Q: What does SOGGA give for a neutral Pt interstitial in Sr2RuPt3Ge4 (P-4m2) (30-atom cell, from the pure elements) (remark: doubtful: it includes the strain energy of another functional's geometry)?
A: The energy of formation is 1.36 eV.

Q: What does HSE06 hybrid DFT give for Cu₆Pt (R3̄m, rhombohedral)?
A: The N(E) within ~0.2 eV of EF is 0.227 states/eV per atom.

Q: What does optB88-vdW give for AuAgPd₄Cr₂ (I4/mmm, tetragonal)?
A: The net magnetic moment μ is 0.90 Bohr magnetons per atom.

Task: estimate the BEEF-vdW result for the Zn₂Fe(001) surface (I4₁/amd, tetragonal) (21.8 Å film) (remark: doubtful: it includes the strain energy of another functional's geometry).
Answer: surface energy σ 1.57 J/m²

Q: What does r2SCAN+SOC give for a neutral Bi interstitial in Ge3Bi2S6 (R3m) (33-atom cell)?
A: The N(E) within ~0.4 eV of EF is 0.203 states/eV per atom.

Q: What does HSE06 hybrid DFT give for Co₂MoTi₃SiGe₂ (Pm, monoclinic) (remark: doubtful: it includes the strain energy of another functional's geometry)?
A: The formation energy from the elements is -0.52 eV atom⁻¹.

Task: estimate the DFT-LDA result for Sn on the Ga site (SnGa) in Bi₄GaIn₃ (P4̄3m, cubic) (1 in 4).
Answer: N(E) within ~0.4 eV of EF 0.473 states/eV per atom

Q: What does SCAN+rVV10 give for a sheet of Hf2Zr2S5Te3 (Pm) (1 layer) (remark: doubtful: the gap is so narrow that the bands may be crossed or inverted)?
A: The calculated bandgap is 0.03 eV.

Task: estimate the DFT (PBEsol) result for neutral antisite Se on the Br sublattice (SeBr) (site 1 of 2) in Tl₂SeBr₆ (I4/m, tetragonal) (36-atom cell, from the pure elements).
Answer: energy of formation 1.90 eV

Task: estimate the r2SCAN meta-GGA result for a neutral missing Hg atom (VHg) (next to 4 Se) in Hg₂Cd₂Se₃Te (P3m1, trigonal) (32-atom cell).
Answer: calculated max. energy gap near EF 0.305 eV and calculated E_LUMO − E_HOMO 0.000 eV

Task: estimate the r2SCAN meta-GGA result for Ba substituting for Ta in theta-TaN (P-6m2) (1 in 18).
Answer: length of lattice vector a 2.975 Å, c 2.908 Å, average bond length at the dopant site (6 nearest neighbors) 2.457 Å and volume change per atom 3.467 %

Q: What does MACE-MPA-0+D3(BJ) (machine-learned potential) give for Zn₅HgSe₂Te₄ (P3, trigonal)?
A: The arithmetic mean of the Voigt and Reuss shear moduli is 18.64 GPa, the Young's modulus E in the Hill approximation is 49.90 GPa, the c11 is 77.14 GPa, the c12 is 43.21 GPa, the c13 is 31.31 GPa and the c33 is 97.88 GPa.